First-principles data

* melt-quenched amorphous InGaZnO4 (quench rate 3 K/ps), Zn atom (bonded to 4 O; to 5 O without the defect; 3.54 Å from the defect) at interstitial H (charge -1; as a hydroxyl; nearest metals Ga at 2.4 Å, Zn at 2.6 Å, Ga at 2.6 Å, In at 2.7 Å and In at 2.9 Å): LAK on r²SCAN geometries (remark: such values missed their lab check; a learned potential made the glass; metals trap two of the electrons, and in HSE06 such forms are almost never as stable as charge +1; includes a lasting rearrangement of the glass) electric quadrupole interaction constant C_Q(⁶⁷Zn) 18.5 MHz